Computed values

La substituting for Mo in MoN (P3m1) (1 in 18) was studied in OFR2 (remark: doubtful: it includes the strain energy of another functional's geometry), where its substitution energy equals 0.81 eV.

The Zn_Cu defect in Ti₅CuSb₂ (C2/c, no. 15) (site fraction 1/4) was studied in LDA (remark: doubtful: it includes the strain energy of another functional's geometry), where its substitution energy equals -0.48 eV.